- CdMn2ZnTe4 (Cm), -1% biaxial strain in the (001) plane: PBEsol unit cell dimension a 14.46 Å, unit-cell edge length b 4.390 Å, c lattice constant 7.795 Å, mass density 5.429 g cm⁻³, mean NN distance 2.674 Å, shortest Cd–neighbor distance in the first coordination shell 2.801 Å
- Pb₂SSe, 2D sheet, biaxially strained in plane by +0.5%: LDA conduction band minimum below the vacuum level 3.3 eV
- wurtzite indium nitride: PBE ΔEf 0.1 eV/atom [measured: formation enthalpy -4.8 kcal/mol, or -0.104 eV/atom (298 K)]
- NbHf₂LuO₈ (No. 35): PBE (remark: doubtful) me* 1.14 mₑ
- Ti₂NbHfO₈ (No. 35), +2% [100] uniaxial strain, lateral dimensions fixed: MACE-MPA-0 (machine-learned potential) E(ε) − E(0) 4.913 meV atom⁻¹, stress along the uniaxial loading direction (positive for tension) 6.544 GPa
- Li₃Na₃As₂ (No. 156): RPBE mh* (harmonic average over directions) 0.284 mₑ
- Mo₃TaC₄ (No. 65): vdW-DF-cx (remark: doubtful: it includes the strain energy of another functional's geometry) ΔEf -0.1 eV/atom
- marcasite-type ruthenium diphosphide: PBE B0 189 GPa